Calculated properties

| Formula | System | Functional | Remark | Vertical level above valence band of 4H-SiC (charge +1 to 0) [eV] | Relaxation energy after the vertical transition (charge +1 to 0) [eV] | Vertical level above valence band of 4H-SiC (charge 0 to +1) [eV] | Relaxation energy after the vertical transition (charge 0 to +1) [eV] | Mass-weighted displacement ΔQ between the charge states (+1/0) [amu^½ Å] |
|---|---|---|---|---|---|---|---|---|
| a Si vacancy near the interface of SiO2 on 4H-SiC(1-100) | 1.1 Å into the 4H-SiC from interface 2, at a site bonded to 3 C + 1 O | hybrid DFT (HSE06) | one site in one model; the defect moves or rebonds away from this site; this method missed its lab check | 2.37 | 0.57 | 1.26 | 0.54 | 1.8 |